Simulation summary

formula & space group & method & remark & bulk modulus divided by modulus of rigidity & P-wave velocity V$_{P}$ [km/s] & transverse sound velocity [km/s] & average speed of sound [km/s] & Debye temp. [K] & theoretical minimum κ$_{L}$ [W m-1 K-1] \\
\hline
orthorhombic Ba$_{4}$FeTaO$_{8}$ & Cmmm & r2SCAN+U & - & 2.10 & 5.15 & 2.78 & 3.10 & 368 & 0.94 \\
cristobalite-type boron arsenate & I$\bar{4}$ & DFT-r2SCAN & - & 1.24 & 5.77 & 3.60 & 3.97 & 525 & 1.4 \\
Mg2Rh3Sb & P-3m1 & DFT-r2SCAN & metallic, and in good metals electrons carry most of the heat & 2.07 & 5.42 & 2.94 & 3.28 & 394 & 1.0 \\
rhombohedral sodium hexanitroiridate(III) & R$\bar{3}$m & DFT-r2SCAN & - & 2.10 & 4.32 & 2.33 & 2.60 & 337 & 0.95 \\